DFT results

Formula	Symmetry	Functional	ΔE_mix vs. C2/m Ba₆S₅ and C2/m Ba₆Se₅ [meV atom⁻¹]
monoclinic Ba₆SeS₄	C2/m	SOGGA11	2.924
monoclinic Ba₆Se₄S	C2/m	r²SCAN	2.670